| Formula | Space group | Case | Method | Longest Si bond length in the first coordination shell [Å] | Mean transverse strain ε_trans [%] |
|---|---|---|---|---|---|
| Li8SiGeO8 | Amm2 | -1.6% uniaxial strain along [010] | PBEsol | 1.665 | 0.395 |